Calculated properties

At the r2SCAN+rVV10 level, CoFe6Si (R3m, rhombohedral) shows a density of 7.80 g/cm³, an energy above competing phases of 13 meV/atom, a cohesive energy of 5.09 eV/atom and a states at Fermi level of 0.55 per eV per atom.